Computed values

r²SCAN+rVV10 run on amorphous Si3N4 with 4.3 NH2 and 4.3 NH per nm², reaction N-H* + Ru(dmpd)2 → N-Ru(dmpd)* + Hdmpd (Ru(dmpd)2 = bis(2,4-dimethylpentadienyl)ruthenium) at a full inhibitor layer of acetic acid (bound by AcOH + NH2* → C2H3O2* + NH3; 4.3 per nm²), 1.16 nm² cell (remark: a spectator ligand has slipped on or left its metal; one patch of a glass that a learned potential made; the slab has a lower form) finished: atoms-in-molecules (AIM) charge of the reacting N atom at the transition state = -2.04 e, atoms-in-molecules (AIM) charge of the reacting H atom at the transition state = 0.26 e, atoms-in-molecules (AIM) charge of the reacting Ru atom at the transition state = 0.94 e, atoms-in-molecules (AIM) charge of the reacting C atom at the transition state = -0.22 e
r²SCAN+rVV10 run on GaN(0001), with three Cl for every four top Ga atoms, etch step *GaCl + HCl(g) → *GaCl-Cl + H (on 1 N) (HCl splitting its H-Cl bond), at a site where one N atom starts bonded to Ga at 1.93, Ga at 1.94, Ga at 1.95, Ga at 1.98 Å, 1.05 nm² cell (remark: the polar slab has an unscreened field; the saddle covers only a later part of the step) finished: atomic charge of the reacting N atom at the transition state from Bader analysis = -1.59 e, atomic charge of the reacting Ga atom at the transition state from Bader analysis = 1.67 e, atomic charge of the reacting Cl atom at the transition state from Bader analysis = -0.49 e, atomic charge of the reacting H atom at the transition state from Bader analysis = 0.38 e
r²SCAN+rVV10 run on a-SiO2 slab with 4.1 surface OH per nm², reaction [C5H15N2Si]* + Ru(tmm)(CO)3 → [C5H15N2Si]Ru(tmm)(CO)2* + CO (Ru(tmm)(CO)3 = tricarbonyl(trimethylenemethane)ruthenium) at a full inhibitor layer of tris(dimethylamino)(methyl)silane (bound by SiMe(NMe2)3 + H* → SiC5H15N2* + C2H7N; 1.4 per nm²), less one molecule per cell,, 1.45 nm² cell (remark: an unconfirmed saddle; one patch of a glass that a learned potential made; the slab has a lower form) finished: atoms-in-molecules (AIM) charge of the reacting N atom at the transition state = -1.45 e, atoms-in-molecules (AIM) charge of the reacting Ru atom at the transition state = 0.85 e, atoms-in-molecules (AIM) charge of the reacting C atom at the transition state = 1.11 e